isolated neutral Xe–Hg atom pair, lowest electronic state found, relative to the separated-atom limit | scalar-relativistic CCSD(T) (remark: not checked against measurements) | two-body interaction energy at 1.8 Å separation 17.03 eV | two-body interaction energy at 2 Å separation 8.916 eV | two-body interaction energy at 2.2 Å separation 4.854 eV | two-body interaction energy at 2.4 Å separation 2.712 eV | two-body interaction energy at 2.6 Å separation 1.526 eV | two-body interaction energy at 2.8 Å separation 0.847 eV
Pd cluster with 2 atoms on Cu(111), minimum-energy configuration found, non-reacted with the surface | r2SCAN+rVV10 (remark: this method missed its lab check; this method wrongly makes the bulk metal magnetic) | energy per atom relative to the bulk metal 0.71 eV
isolated Rh atom on substrate-free 1H-WS2 single layer with two side-by-side through-thickness S divacancies, transition-state structure for through-plane migration across the sheet | r2SCAN+rVV10 | distance from the sheet's mid-plane 0.22 angstrom | Bader partial charge of rhodium -0.68 e | Hirshfeld spin population of Rh, N↑ − N↓ 0.08 Bohr magnetons | total magnetisation 1 Bohr magnetons | distance of closest approach between Rh and W atoms 2.30 angstrom | sheet distortion energy (E_dist) 3.63 eV
acid dissociation [WO2F2(H2O)2] ⇌ [WO2F2(OH)(H2O)]⁻ + H⁺ in water | r2SCAN-D4/SMD//B3LYP-D4 with no outer waters and a literature proton hydration energy (remark: the same calculation in ωB97M-V/SMD missed its lab check; the method's mean absolute error on like measurements is 4.0 log units) | negative base-10 logarithm of the acid dissociation constant at 25 °C -0.5
dissociation of SiH2Cl into SiH2 and Cl in the gas phase | B2GP-PLYP-D3(BJ)//ωB97X-D3(BJ) (remark: not checked against measurements) | bond cleavage energy at 0 K 3.72 eV
atomic I on the Si-terminated MoSi2(112) surface (tetragonal phase) | r2SCAN+rVV10//rev-vdW-DF2 (remark: the same calculation in rev-vdW-DF2 missed its lab check) | energy of adsorption (negative = exothermic) -2.79 eV | energy of formation from HI(g) and H2(g) -1.70 eV
HI on the hydroxylated (0001) face of alpha-phase Al2O3 bearing 15.3 bridging OH nm⁻², coverage 0.73 per nm², reacted: split into I (unbound) and H (on O), 1 I-H bond opened | RPBE-D3//r2SCAN+rVV10 (remark: not checked against measurements; other products may be lower) | reactive adsorption energy from the gas (negative if exothermic) -1.16 eV
gas-phase dissociation Si(CH2Ph)Cl3 → SiCl3 + CH2Ph | PBE0-D3(BJ)//ωB97X-D3(BJ) (remark: not checked against measurements) | bond cleavage energy at 0 K 3.30 eV
methylated amorphous SiO2 with 2.8 × 10¹⁴ Si-CH3/cm² and 1.4 × 10¹⁴ OH/cm² (SiOCH model), reaction [CHO2]* + Ru(tmm)(CO)3 → [CHO2]Ru(tmm)(CO)2* + CO (Ru(tmm)(CO)3 = tricarbonyl(trimethylenemethane)ruthenium) at a full inhibitor layer of HCOOH (bound by HCOOH + OH* → CHO2* + H2O; 1.4 per nm²), less one molecule per cell,, slab cell with a surface area of 1.45 nm² | r2SCAN+rVV10 (remark: not checked against measurements; one patch of a glass that a learned potential made; the slab may have a lower form) | E(adsorbed products) − E(separated reactants) 0.92 eV | ΔE_rxn (separated reactants → separated products) 1.13 eV
β-gallia [C2/m, #12], erbium at the gallium position (Er_Ga), Ga(oct) site, charge state 0, [defect] = 1 × 10²⁰ cm⁻³ | r2SCAN + T-matrix and Boltzmann transport (remark: this method missed its lab check; the longest shear waves are probably too slow) | ⟨τph-def⁻¹⟩ at 1 THz (mass difference only) 0.18 ns⁻¹
adsorbate-free Pt(111), one impact of a neutral 6.8 eV Xe atom, approach at 45° from perpendicular, extrapolated incoming path passing two first-layer Pt atoms at 1.30 and 0.93 Å, target temperature 0 K, depth increasing inward from the highest host atom | r2SCAN molecular dynamics (remark: one trajectory, not a mean) | change in potential energy ΔU at t = 1.3 fs -0.06 eV | change in potential energy ΔU at t = 24 fs -0.10 eV | change in potential energy ΔU at t = 44.4 fs -0.13 eV | change in potential energy ΔU at t = 64.9 fs -0.04 eV | change in potential energy ΔU at t = 85.6 fs 0.39 eV | change in potential energy ΔU at t = 107.5 fs 1.50 eV
Ca2GeIn2Sr [Cmcm, #63], crystal structure from r²SCAN, cell edges a, b, c in order of increasing length | r2SCAN meta-GGA | G/A (ballistic) across (111) 0.341 ×10¹⁵ S/m²